With rev-vdW-DF2//r2SCAN+rVV10, we obtain for SF4 adsorbed on Si(111), with one H on each top Si atom (coverage 0.87 per nm², intact) (remark: not checked against measurements) an adsorption energy (negative if bound) of -0.18 eV. Calculations on the reaction Hf-O + NH3 → Hf-NH2 + H-O of one molecule with one Hf-O bond in amorphous-phase HfO2 (after reaction at a single typical 2.25 Å bond, target Hf originally 6-fold coordinated by O, leaving O 3-fold by Hf at 106° and 140° to the bond) with r2SCAN+rVV10 (remark: a learned potential made the glass; other bonds change too; the attacked bond doesn't fully break) yield a Bader charge of the attacked Hf of 2.61 e, a Bader charge of the leaving O of -1.32 e, a Bader charge of the molecule's N of -1.47 e and a Bader charge of the transferred H of 0.64 e.